With PW91, we obtain for CsCl-type ZnMn (biaxially strained by +0.8% in the (001) plane) an electronic DOS in a window of about ±0.4 eV centered on the Fermi energy of 0.618 states/eV per atom and a max. atomic spin moment ms of 3.356 μ_B. In the lab, unstrained Mn0.50Zn0.50 (alloy, β1, CsCl type, Pm-3m) shows an ordered moment of 3.4 μB (for Mn, canted, total Mn moment, neutron diffraction).